Computed values

According to r²SCAN, PtPd3Rb8Ge4O16 (No. 81) has a mass density of 4.29 g cm⁻³, a decomposition energy (negative if stable) of 82 meV atom⁻¹ and a crystal binding energy relative to isolated atoms of 4.11 eV atom⁻¹.
At the r²SCAN level, Zr2SrCN2 (No. 164) shows a mass density of 6.10 g cm⁻³, a decomposition energy (negative if stable) of 33 meV atom⁻¹, a crystal binding energy relative to isolated atoms of 6.41 eV atom⁻¹ and a total density of states (TDOS) at EF of 0.09 per eV per atom.